Formula & Symmetry & System & Functional & Result & experimental value \\
\hline
inverse trirutile Mn2TeO6 & No. 136 & - & DFT (r2SCAN) & density 5.69 g/cm³; energy above competing phases 47 meV/atom; cohesive energy 4.52 eV/atom & density = 5.72 g/cm³ (trirutile, powder, X-ray density) \\
MnRuBr6 & No. 149 & double counting: following, kelvin: 600 & PBEsol+DMFT at 600 K & magnetic ions' share of the states at the poorer edge of that gap 0.0 % & - \\
Hf2ON2 & Pbcn & - & r²SCAN+rVV10 & formation energy -2.44 eV/atom & - \\
Cs2O & Pbcn & - & r²SCAN+rVV10 & magnetic moment 0.00 μB/atom & - \\